Yb₃TlN (Pm3̄m, #221) by r2SCAN → reflectance at a wavelength of 450 nm 37 %, reflectance at a wavelength of 550 nm 33 %, reflectance at a wavelength of 633 nm 34 %, reflectance at a wavelength of 650 nm 34 %
Ca3Ag2Al (P4/mmm) by r2SCAN → reflectance at a wavelength of 450 nm 46 %, reflectance at a wavelength of 550 nm 56 %, reflectance at a wavelength of 633 nm 59 %, reflectance at a wavelength of 650 nm 62 %
HfCoRuGa (F4̄3m, #216) by r2SCAN → reflectance at a wavelength of 450 nm 48 %, reflectance at a wavelength of 550 nm 45 %, reflectance at a wavelength of 633 nm 53 %, reflectance at a wavelength of 650 nm 54 %
Sc₂IrPd₃Si₄ (P4̄m2, #115) by r2SCAN → reflectance at a wavelength of 450 nm 49 %, reflectance at a wavelength of 550 nm 51 %, reflectance at a wavelength of 633 nm 51 %, reflectance at a wavelength of 650 nm 51 %
Rh₄CuAl₃ (R3̄m, #166) by r2SCAN → reflectance at a wavelength of 450 nm 50 %, reflectance at a wavelength of 550 nm 47 %, reflectance at a wavelength of 633 nm 54 %, reflectance at a wavelength of 650 nm 55 %
Ir₂Zn₅ (C2/c, #15) by r2SCAN → reflectance at a wavelength of 450 nm 48 %, reflectance at a wavelength of 550 nm 54 %, reflectance at a wavelength of 633 nm 55 %, reflectance at a wavelength of 650 nm 55 %
CaAgSn2Se4 (P2/m) by r2SCAN+rVV10 → reflectance at a wavelength of 450 nm 38 %, reflectance at a wavelength of 550 nm 34 %, reflectance at a wavelength of 633 nm 32 %, reflectance at a wavelength of 650 nm 31 %
SrCaIrZn (R3m, #160) by r2SCAN+rVV10 → reflectance at a wavelength of 450 nm 54 %, reflectance at a wavelength of 550 nm 46 %, reflectance at a wavelength of 633 nm 51 %, reflectance at a wavelength of 650 nm 52 %
TiCoPd2 (P4/mmm) by r2SCAN → reflectance at a wavelength of 450 nm 62 %, reflectance at a wavelength of 550 nm 68 %, reflectance at a wavelength of 633 nm 65 %, reflectance at a wavelength of 650 nm 64 %
MoMnGe (I4/mmm) by r2SCAN → reflectance at a wavelength of 450 nm 46 %, reflectance at a wavelength of 550 nm 49 %, reflectance at a wavelength of 633 nm 47 %, reflectance at a wavelength of 650 nm 48 %
Cu₂Au₃ (C2/m, #12) by r2SCAN → reflectance at a wavelength of 450 nm 52 %, reflectance at a wavelength of 550 nm 61 %, reflectance at a wavelength of 633 nm 69 %, reflectance at a wavelength of 650 nm 71 %
Mo₂Rh₉Pd (P4/mmm, #123) by r2SCAN → reflectance at a wavelength of 450 nm 74 %, reflectance at a wavelength of 550 nm 74 %, reflectance at a wavelength of 633 nm 76 %, reflectance at a wavelength of 650 nm 76 %
LaIr₂SnSb (P4/nmm, #129) by r2SCAN → reflectance at a wavelength of 450 nm 41 %, reflectance at a wavelength of 550 nm 47 %, reflectance at a wavelength of 633 nm 47 %, reflectance at a wavelength of 650 nm 49 %
Sr₂CuH₆ (I4/mmm, #139) by r2SCAN → reflectance at a wavelength of 450 nm 11 %, reflectance at a wavelength of 550 nm 11 %, reflectance at a wavelength of 633 nm 46 %, reflectance at a wavelength of 650 nm 51 %
TiMoZn₄ (F4̄3m, #216) by r2SCAN → reflectance at a wavelength of 450 nm 56 %, reflectance at a wavelength of 550 nm 56 %, reflectance at a wavelength of 633 nm 57 %, reflectance at a wavelength of 650 nm 58 %
Sc2ZrIn3 (P4/mmm) by r2SCAN → reflectance at a wavelength of 450 nm 49 %, reflectance at a wavelength of 550 nm 47 %, reflectance at a wavelength of 633 nm 47 %, reflectance at a wavelength of 650 nm 47 %
CaCu₃Se₃ (R3̄, #148) by r2SCAN → reflectance at a wavelength of 450 nm 21 %, reflectance at a wavelength of 550 nm 16 %, reflectance at a wavelength of 633 nm 15 %, reflectance at a wavelength of 650 nm 15 %
Y4Rh3Ag (P4/mmm) by r2SCAN → reflectance at a wavelength of 450 nm 35 %, reflectance at a wavelength of 550 nm 45 %, reflectance at a wavelength of 633 nm 56 %, reflectance at a wavelength of 650 nm 59 %
LaRh₂Bi (R3̄m, #166) by r2SCAN → reflectance at a wavelength of 450 nm 48 %, reflectance at a wavelength of 550 nm 46 %, reflectance at a wavelength of 633 nm 46 %, reflectance at a wavelength of 650 nm 47 %
SrAgTe2S4 (I-42m) by r2SCAN → reflectance at a wavelength of 450 nm 38 %, reflectance at a wavelength of 550 nm 46 %, reflectance at a wavelength of 633 nm 48 %, reflectance at a wavelength of 650 nm 49 %
La₂RuB₁₀ (Pbam, #55) by r2SCAN → reflectance at a wavelength of 450 nm 38 %, reflectance at a wavelength of 550 nm 38 %, reflectance at a wavelength of 633 nm 39 %, reflectance at a wavelength of 650 nm 39 %
VAgAl (P4/nmm, #129) by r2SCAN → reflectance at a wavelength of 450 nm 52 %, reflectance at a wavelength of 550 nm 51 %, reflectance at a wavelength of 633 nm 53 %, reflectance at a wavelength of 650 nm 52 %
D019 MoIr₃ by r2SCAN → reflectance at a wavelength of 450 nm 63 %, reflectance at a wavelength of 550 nm 61 %, reflectance at a wavelength of 633 nm 59 %, reflectance at a wavelength of 650 nm 59 %
BaMg₄Cu (Pmma, #51) by r2SCAN → reflectance at a wavelength of 450 nm 69 %, reflectance at a wavelength of 550 nm 70 %, reflectance at a wavelength of 633 nm 68 %, reflectance at a wavelength of 650 nm 69 %
Rh₂Se (Cmcm, #63) by r2SCAN+rVV10 → reflectance at a wavelength of 450 nm 61 %, reflectance at a wavelength of 550 nm 56 %, reflectance at a wavelength of 633 nm 57 %, reflectance at a wavelength of 650 nm 58 %
ZrRh₆Ge₄ (P6̄m2, #187) by r2SCAN → reflectance at a wavelength of 450 nm 49 %, reflectance at a wavelength of 550 nm 53 %, reflectance at a wavelength of 633 nm 53 %, reflectance at a wavelength of 650 nm 53 %
Sc3Pt4 (R-3) by r2SCAN → reflectance at a wavelength of 450 nm 45 %, reflectance at a wavelength of 550 nm 52 %, reflectance at a wavelength of 633 nm 56 %, reflectance at a wavelength of 650 nm 56 %
cerium monosilicide (Pnma, #62) by r2SCAN → reflectance at a wavelength of 450 nm 46 %, reflectance at a wavelength of 550 nm 44 %, reflectance at a wavelength of 633 nm 44 %, reflectance at a wavelength of 650 nm 44 %
Cu2Sn (P4/nmm) by r2SCAN → reflectance at a wavelength of 450 nm 63 %, reflectance at a wavelength of 550 nm 57 %, reflectance at a wavelength of 633 nm 75 %, reflectance at a wavelength of 650 nm 77 %
Ru₃Sn₇ (Im3̄m, #229) by r2SCAN → reflectance at a wavelength of 450 nm 52 %, reflectance at a wavelength of 550 nm 46 %, reflectance at a wavelength of 633 nm 38 %, reflectance at a wavelength of 650 nm 38 %
Ca₅Pd₆In (Immm, #71) by r2SCAN → reflectance at a wavelength of 450 nm 47 %, reflectance at a wavelength of 550 nm 57 %, reflectance at a wavelength of 633 nm 69 %, reflectance at a wavelength of 650 nm 70 %
MnNi₈ (I4/mmm, #139) by r2SCAN → reflectance at a wavelength of 450 nm 63 %, reflectance at a wavelength of 550 nm 66 %, reflectance at a wavelength of 633 nm 62 %, reflectance at a wavelength of 650 nm 62 %